crystal & space group & system & theory & result \\
\hline
monoclinic Pu$_{3}$Cs$_{2}$S$_{6}$ & C2/m & - & HSE06 hybrid DFT & theoretical VBM–CBM gap 0.88 eV \\
NiIrGe2 & P21/m & - & r2SCAN meta-GGA & electric field gradient V$_{zz}$ at Ir 16.4 ×10²¹ V/m²; EFG asymmetry parameter η at the Ir site 0.26 \\
silicon & - & substitutional yttrium dopant (YSi) & r2SCAN with HSE06 band edges & (1+/0) thermodynamic transition level above the valence band edge 0.42 eV; (1+/0) thermodynamic transition level below the conduction band edge 0.73 eV; (0/1−) thermodynamic transition level above the valence band edge 0.63 eV; (0/1−) thermodynamic transition level below the conduction band edge 0.52 eV \\
monoclinic NiHg$_{2}$K$_{2}$Br$_{8}$ & C2/m & - & r2SCAN+U+rVV10 & density of states effective mass for electrons 4.0 m₀; N$_{C}$ (300 K) 2e+20 cm^-3; E(next same-spin CB) − E(lowest CB) 0.16 eV; hole effective mass 2.8 m₀; density of states effective mass of holes 5.6 m₀; N$_{v}$ at 300 K 3.4e+20 cm^-3 \\